## Ba3ClF5 (space group No. 38)
PBE results
volume: 20.0 Å³ per atom

## Hg2MoO4 (space group No. 13)
r2SCAN+rVV10 results
total magnetic moment per atom: 0.00 Bohr magnetons per atom

## monoclinic Ga2S3 (space group No. 9)
DD-r2SCANH with spin-orbit coupling results
calculated energy band gap: 3.49 eV
lab value: band gap = 3.2 eV

## CrF2 (space group No. 15)
r2SCAN+U results
highest magnetic moment on any atom: 3.07 μ_B
volume magnetization μ_0M: 0.00 T
energy by which FM order is favored over the best competing order: -12 meV per magnetic atom
lab value: CrF2 (distorted rutile, P21/c): ordered moment = 3.96 μB (for Cr)